crystal & symmetry & case & functional & result \\
\hline
BaB2O4 & R3c & - & r2SCAN+rVV10 & net spin moment 0.0 μB/atom \\
Al$_4$MgSb$_5$ & I$\bar{4}$ & - & r2SCAN & bulk modulus K 50 GPa \\
InYNHS$_2$ & R$\bar{3}$m & (0001) surface plane & r2SCAN & semi-local DFT ionization potential (IP) 7.14 eV; depth of the conduction band minimum below the vacuum level in semilocal DFT 4.51 eV \\
Sr16Ca7HfGeW7O48 & P1 & - & r2SCANh & net spin moment 0.0 μB/atom \\